{"compound": "MgSc2Hf", "space_group": "P4/mmm", "method": "LDA", "N(E) within ~0.2 eV of E_F [states/eV per atom]": 1.149, "average v_F [10⁵ m/s]": 2.002}
{"compound": "Mg2PN3", "space_group": "Cmc21", "system": "+2% biaxial strain in the (100) plane", "method": "r2SCAN", "elastic strain energy [meV per atom]": 7.985, "avg. in-plane stress (+ = tension) [GPa]": 5.875}
{"compound": "Ga2Al3O8", "space_group": "C2/m", "method": "PBEsol", "remark": "without LO-TO splitting", "highest-frequency Γ mode without LO–TO splitting [cm-1]": 758}
{"compound": "Ca2ZnO3", "space_group": "P2_1/m", "method": "rigid-ion Morse (force field)", "compression modulus [GPa]": 127}
{"compound": "Ba2LaRuO6", "space_group": "P-1", "method": "PBEsol", "remark": "not the ground state", "magnetization M [μB/atom]": 0.30}
{"compound": "Mn2RhGe", "space_group": "P4/mmm", "method": "r2SCAN", "frequency of the lowest Γ-point optical mode (negative values denote imaginary frequencies) [cm-1]": 139.9}
{"compound": "Sn2SiGe3", "space_group": "Cm", "method": "PBEsol", "compression modulus [GPa]": 60}
{"compound": "TiVCSi", "space_group": "Pmm2", "method": "HSE06", "E_form [eV per atom]": -0.34}
{"compound": "YMoC2", "space_group": "P63/mmc", "system": "on the lattice of ScMoC2", "method": "r2SCAN", "mean nearest-neighbor separation [Å]": 2.175, "average Y-site bond length (6 nearest neighbors) [Å]": 2.357}
{"compound": "rhombohedral BaTiO3", "system": "+1% axial strain in the [11-20] direction", "method": "rigid-ion Morse (force field)", "remark": "doubtful", "elastic strain energy [meV per atom]": 0.891, "longitudinal stress in uniaxial tension (+) or compression (−) [GPa]": 2.217}
{"compound": "Nb2Ni", "space_group": "Fmmm", "method": "r2SCAN", "N(E) within ~0.2 eV of E_F [states/eV per atom]": 0.790, "average v_F [10⁵ m/s]": 4.671}
{"compound": "NbRuCu", "space_group": "P6_3/mmc", "method": "PBEsol", "elastic constant C33 [GPa]": 483.7, "elastic constant C44 [GPa]": 47.72, "direction-averaged Drude plasma frequency [eV]": 3.529, "basal-plane Drude plasma energy ħω_p [eV]": 3.405, "intraband plasma frequency ω_p (E ∥ c) [eV]": 3.764, "directionally averaged resistivity–mean free path product [10⁻¹⁶ Ω m²]": 13.83}